{"compound": "Re5RuAl7", "space_group": "P4/nmm", "method": "DFT (PBEsol)", "magnetic moment [Bohr magnetons per atom]": 0.00}
{"compound": "KCu3Ni3Sc(P2O7)4", "space_group": "P2", "method": "r2SCAN+U", "remark": "the magnetic order is undecided", "magnetic moment [Bohr magnetons per atom]": 0.02}
{"compound": "Rb2SrB3CN2", "space_group": "C2", "method": "r2SCAN+rVV10", "calculated band gap [eV]": 0.00}
{"compound": "K2Li2TiO4", "space_group": "P21/c", "method": "DFT (r2SCAN)", "volume [Å^3/atom]": 14.2}